Calculated properties

We ran PBEsol on the band of the twist of GeH2 bonded to Ge and Si (one mode per cell) at the reacting site after the step Ge2H6(g) → Ge2H5* + H* (at neighbouring atoms of two dimers in one row (bare Si and bare Si)) on bare silicon (001) surface with a 2×1 reconstruction (cell area 2.4 nm²) (remark: the product may have lower forms) and found that its ω<sub>harm</sub> is 585 cm^-1. When the complex formed by C at the Si position and C at the Si position in alpha-quartz SiO<sub>2</sub> (space group P3<sub>2</sub>21) (charge +1, C1 symmetry, local vibrational mode: the 2nd highest of 5) is calculated with HSE06 at r2SCAN's lattice (remark: its lab check passed, but had no case like this), the harmonic vibrational wavenumber is 1600 cm^-1.